According to r²SCAN+rVV10 on r²SCAN geometries, decohesion at a (111) layer of manganese atoms substituting for copper in Cu (space group #225) (Mn areal density 18.09 nm⁻², i.e. 1 per 2D primitive cell, uncharged cell, interlayer spacing 2.06 Å at the cut) (remark: the same calculation in r2SCAN missed its lab check) has a segregation energy per Mn atom from the bulk to the relaxed fracture surface (negative for an embrittler) of 0.09 eV and a relative change in relaxed cleavage energy compared with the pristine crystal of 7.0 %.
At the PBEsol on rescaled r²SCAN geometries level, decohesion at a (100) layer of manganese atoms substituting for titanium in TiN (space group #225) (1 Mn per 4 primitive 2D cells (2.79 nm⁻²), neutral cell, cleavage plane between layers 2.12 Å apart, both faces expose Ti and N) (remark: not checked against measurements) shows a segregation energy per Mn atom from the bulk to the relaxed fracture surface (negative for an embrittler) of -0.37 eV, a relative change in relaxed cleavage energy compared with the pristine crystal of -5.7 % and a relaxed W$_{sep}$ (total for the two surfaces) of 2.81 J/m2.